Simulation summary

K2BaSiTe4 (#121) was studied in r²SCAN+rVV10, where its electron density of states mass equals 0.40 m_e, its effective density of conduction states at 300 K equals 6.2e+18 per cm³, its distance to the next conduction band equals 1.41 eV, its hole mass equals 0.86 m_e, its hole density of states mass equals 0.89 m_e and its effective density of valence states at 300 K equals 2.1e+19 per cm³.
V4S9Br4 (#129) was studied in r²SCAN+rVV10, where its electron density of states mass equals 6.0 m_e, its effective density of conduction states at 300 K equals 3.7e+20 per cm³, its distance to the next conduction band of its spin equals 0.00 eV, its hole mass equals 33 m_e, its hole density of states mass equals 13 m_e and its effective density of valence states at 300 K equals 1.2e+21 per cm³.
Within r²SCAN+rVV10, K2Mg3GeAs4 (C222) is found to have an electron density of states mass of 0.72 m_e, an effective density of conduction states at 300 K of 1.5e+19 per cm³, a distance to the next conduction band of 1.22 eV, a hole mass of 0.63 m_e, a hole density of states mass of 1.3 m_e and an effective density of valence states at 300 K of 3.8e+19 per cm³.
Within r²SCAN, SrRhH5 (#57) is found to have an electron density of states mass of 4.3 m_e, an effective density of conduction states at 300 K of 2.2e+20 per cm³, a distance to the next conduction band of 0.00 eV, a hole mass of 0.85 m_e, a hole density of states mass of 2.1 m_e and an effective density of valence states at 300 K of 7.6e+19 per cm³.